reaction Mo(N(CH3)2)(NH2)* → Mo(N(CH3)2)* + NH2* on β-Mo2N(001); non-spin-polarized r2SCAN+rVV10//rev-vdW-DF2 (remark: the same calculation in rev-vdW-DF2 missed its lab check; these minima needn't be the lowest); ΔE‡_fwd relative to the local minimum adjoining the TS on the reactant side: 1.071 eV; reverse barrier from the local minimum just after the transition state: 0.172 eV
the reaction CH2N* → HCN* + H* on NiSi(010); non-spin-polarized r2SCAN+rVV10//rev-vdW-DF2 (remark: the same calculation in rev-vdW-DF2 missed its lab check; these minima needn't be the lowest); ΔE‡_fwd relative to the local minimum adjoining the TS on the reactant side: 0.144 eV; reverse barrier from the local minimum just after the transition state: 0.263 eV
reaction Al(N(CH3)2)(C2H5)2* → Al(N(CH3)2)(C2H5)* + C2H5* on D023-ZrAl3(110); non-spin-polarized r2SCAN+rVV10//rev-vdW-DF2 (remark: the same calculation in rev-vdW-DF2 missed its lab check; these minima needn't be the lowest); ΔE‡_fwd relative to the local minimum adjoining the TS on the reactant side: 0.253 eV; reverse barrier from the local minimum just after the transition state: 0.241 eV